vdW-DF3-opt2 gives Ti2Al (space group I4/mmm) a near-Fermi-level density of states (DOS, window half-width ≈ 0.4 eV) of 0.911 states/eV per atom.

SOGGA11-X gives Cd2TaNbO7 (space group Cm) (remark: doubtful: it includes the strain energy of another functional's geometry) a mixing energy relative to Cd2Nb2O7 and Cd2Ta2O7 in the C2/m structure of -0.135 meV per atom.

MACE-MPA-0 (machine-learned potential) gives TiVRh2 (space group P4/mmm) a volume per atom of 14.3 Å³ per atom.

PBEsol+DMFT predicts that the (100) surface of TaIrNiZn (space group I-4m2) (3.9 Å film) has a max. long-lived d moment (PM state) of 0.085 μB, a maximum equal-time d-shell moment of 0.991 μB and a quasi-particle mass in units of the bare band mass of 1.203.